First-principles data

RuAg2 (Fm-3m) by GGA-PBEsol → total density of states (TDOS) at EF 0.449 states/eV per atom, spin polarisation near the Fermi level -44.99 %, largest atomic spin magnetic moment 1.619 μ_B
trigonal Au₃CuSn₄ (No. 164), -2% biaxial strain in the (0001) plane by GGA-PBE → total density of states (TDOS) at EF 0.355 states/eV per atom, strain energy Es 8.555 meV atom⁻¹, avg. in-plane stress (+ = tension) -2.856 GPa
hexagonal BiGaAu₂Gd₂ (No. 187) by GGA-PBEsol → total density of states (TDOS) at EF 0.615 states/eV per atom, spin polarisation near the Fermi level -20.05 %, largest atomic spin magnetic moment 7.030 μ_B
PtPdCo2Si4 (Pm), -2% uniaxial strain along [010] by GGA-PBE → total density of states (TDOS) at EF 0.292 states/eV per atom, strain energy Es 1.962 meV atom⁻¹, applied uniaxial stress (σ > 0 for tension) -1.934 GPa
LaYPt4Ge4 (P4mm), on the lattice of LaYPt4Si4 by r²SCAN → total density of states (TDOS) at EF 0.513 states/eV per atom
hexagonal SiGe (No. 194) by PBE+SOC → total density of states (TDOS) at EF 0.354 states/eV per atom, average Fermi velocity 11.27 10⁵ m/s
monoclinic AgHgPd₂ (No. 12), +2% biaxial strain in the (010) plane by r²SCAN → total density of states (TDOS) at EF 0.424 states/eV per atom, average Fermi velocity 6.896 10⁵ m/s, strain energy Es 7.548 meV atom⁻¹, avg. in-plane stress (+ = tension) 3.578 GPa
rhombohedral AgNi (No. 166), +2% biaxial strain in the (11-20) plane by GGA-PBEsol → total density of states (TDOS) at EF 1.053 states/eV per atom, average Fermi velocity 3.268 10⁵ m/s
hexagonal ZrC (zirconium(IV) carbide) (No. 194) by r²SCAN → total density of states (TDOS) at EF 0.152 states/eV per atom, average Fermi velocity 6.728 10⁵ m/s
orthorhombic AuCoMg (No. 38), at 2.5 GPa by GGA-PBE → total density of states (TDOS) at EF 0.708 states/eV per atom, spin polarisation near the Fermi level -51.83 %, largest atomic spin magnetic moment 1.591 μ_B
tetragonal ZrNbBa₂O₆ (No. 123), -4.5% biaxial strain in the (100) plane, other dimensions held by GGA-PBEsol → total density of states (TDOS) at EF 0.178 states/eV per atom, avg. in-plane stress (+ = tension) -25.34 GPa
SrHfBi2Sb4 (P4/mmm) by r2SCAN+rVV10 (remark: doubtful: the k-mesh, or the interpolation on it, may be too coarse) → total density of states (TDOS) at EF 0.690 states/eV per atom
orthorhombic Sn₂NiCu₅ (No. 38) by GGA-PBEsol → total density of states (TDOS) at EF 0.384 states/eV per atom
tetragonal Ni₆CoMn (No. 123) by optB88-vdW → total density of states (TDOS) at EF 1.247 states/eV per atom, spin polarisation near the Fermi level -61.45 %, largest atomic spin magnetic moment 3.234 μ_B
tetragonal Ga₂NiRu (No. 123), +3% shear strain between [100] and [001] by DFT-LDA → total density of states (TDOS) at EF 0.350 states/eV per atom, average Fermi velocity 5.460 10⁵ m/s, strain energy Es 3.264 meV atom⁻¹, τ 2.791 GPa
rhombohedral V₂CO (No. 166), -1% biaxial strain in the (0001) plane by GGA-PBE → total density of states (TDOS) at EF 0.516 states/eV per atom, average Fermi velocity 4.253 10⁵ m/s, avg. in-plane stress (+ = tension) -4.927 GPa